Computed values

Compound	Symmetry	Theory	Reflectance (450 nm) [%]	Reflectance (550 nm) [%]	Reflectance (633 nm) [%]	Reflectance (650 nm) [%]
orthorhombic AgIn	Pmmn	r2SCAN	80	79	79	78
Sc2ZrGa9	P4/mmm	r2SCAN	67	64	63	62
hexagonal SrRh₂	P6₃/mmc	r2SCAN	55	57	60	61
hexagonal Ti₄CuC₃	P6₃/mmc	r2SCAN	47	47	50	50
orthorhombic CrFeB₂	Pmc2₁	r2SCAN	52	54	55	55
Sr3AgIn	Cmcm	r2SCAN	46	48	63	64
TbScGe	I4/mmm	r2SCAN	45	50	50	49
PtAg2Zn5	I4/mmm	r2SCAN	56	66	71	73
orthorhombic Rh₂SiBi	Pmc2₁	r2SCAN	49	52	53	53
tetragonal Bi₂Te	I4₁/amd	r2SCAN+rVV10	60	60	64	64
monoclinic V₆SiC₃	P2₁/m	r2SCAN	50	55	57	57
orthorhombic NiPd₂As₂	Ibam	r2SCAN	58	59	61	61
Ca3Ag2	P4/mbm	r2SCAN	67	72	76	77
orthorhombic Sc₆Cu₅Ga	Cmmm	r2SCAN	35	38	43	44
tetragonal LaIrCuGe₂	I-4m2	r2SCAN	43	42	43	43
SrCa2Ir	Cmcm	r2SCAN	46	50	52	52